At the r²SCAN level, HfTiNb₂Si₄ in Pm, #6 (-0.75% (100) biaxial strain) shows an electronic density of states near the Fermi level (within about 0.2 eV) of 0.446 states/eV per atom, an energy relative to the unstrained structure of 2.069 meV atom⁻¹ and an average in-plane stress (σxx + σyy)/2 (tensile > 0) of -2.677 GPa.

According to revPBE, CaCdSn in P-62m has an electronic density of states near the Fermi level (within about 0.2 eV) of 0.118 states/eV per atom.

At the LDA level, Ag₃Sb in Pmm2, #25 (+1.6% strain along the [100] axis, no transverse cell relaxation) shows an electronic density of states near the Fermi level (within about 0.2 eV) of 0.270 states/eV per atom, a mean magnitude of the group velocity on the Fermi surface of 9.366 10⁵ m/s, an energy relative to the unstrained structure of 2.079 meV atom⁻¹ and a σ (uniaxial, tension positive) of 2.076 GPa.

According to GGA-PBE, Pb₂ZrRuO₆ in I4/m, #87 has an electronic density of states near the Fermi level (within about 0.2 eV) of 0.294 states/eV per atom, an electron spin polarization in an energy window around EF of -96.78 % and a largest local spin magnetic moment μ_spin of 1.382 Bohr magnetons.

At the GGA-PBE level, AlCu in R-3m shows an electronic density of states near the Fermi level (within about 0.2 eV) of 0.313 states/eV per atom, a mean magnitude of the group velocity on the Fermi surface of 9.731 10⁵ m/s and a ΔE (vs. C2/m phase) of 101.1 meV atom⁻¹.

According to GGA-PBEsol, MgLaGa in P6̄2m, #189 (constrained to the MgGdGa lattice) (remark: doubtful) has an electronic density of states near the Fermi level (within about 0.2 eV) of 0.391 states/eV per atom.

At the r²SCAN level, LiVTe2 in R-3m shows an electronic density of states near the Fermi level (within about 0.2 eV) of 0.821 states/eV per atom, a mean magnitude of the group velocity on the Fermi surface of 1.456 10⁵ m/s, an electron spin polarization in an energy window around EF of 91.13 % and a largest local spin magnetic moment μ_spin of 2.113 Bohr magnetons.

At the LDA level, a two-dimensional crystal of V₃S₂Se₄ (constrained to the Sn₃S₂Se₄ lattice) shows an electronic density of states near the Fermi level (within about 0.2 eV) of 0.882 states/eV per atom, an electron spin polarization in an energy window around EF of 65.65 % and a largest local spin magnetic moment μ_spin of 1.425 Bohr magnetons.